{"formula": "C11H11FO2", "sg": "No. 4", "xc": "r2SCAN+rVV10", "elastic stiffness C44 [GPa]": 5.3, "elastic stiffness C55 [GPa]": 6.4, "elastic stiffness C66 [GPa]": 7.4, "elastic stiffness C15 [GPa]": -0.7, "elastic stiffness C25 [GPa]": 1.2, "elastic stiffness C35 [GPa]": -2.6}
{"formula": "Y2CoZn3", "sg": "Cm", "xc": "DFT (r2SCAN)", "density of states at the Fermi level [per eV per atom]": 0.60}